Computed values

## cubic BP, Sn_B center, 1E20 defects/cc, defect charge +1, free-carrier scattering off
r2SCAN + T-matrix and Boltzmann transport results
remark: this method missed its lab check on dopants that give free carriers
mode-averaged phonon-defect scattering rate at 1.5 THz with only the interatomic force constants (IFCs) perturbed: 0.032 ns⁻¹
mode-averaged phonon-defect scattering rate at 2 THz with only the interatomic force constants (IFCs) perturbed: 0.10 ns⁻¹
mode-averaged phonon-defect scattering rate at 3 THz with only the interatomic force constants (IFCs) perturbed: 0.58 ns⁻¹
mode-averaged phonon-defect scattering rate at 4 THz with only the interatomic force constants (IFCs) perturbed: 2.2 ns⁻¹
mode-averaged phonon-defect scattering rate at 6 THz with only the interatomic force constants (IFCs) perturbed: 33 ns⁻¹
mode-averaged phonon-defect scattering rate at 8 THz with only the interatomic force constants (IFCs) perturbed: 130 ns⁻¹

## β-Ga₂O₃, Y_Ga center, 1 × 10²⁰ charge-neutral defects per cm³ on octahedral gallium sites
HSE06 (partly with r2SCAN force constants) + T-matrix and Boltzmann transport results
remark: the same calculation in r2SCAN missed its lab check; the longest shear waves are probably too slow
mode-averaged phonon-defect scattering rate at 1 THz with only the interatomic force constants (IFCs) perturbed: 0.21 ns⁻¹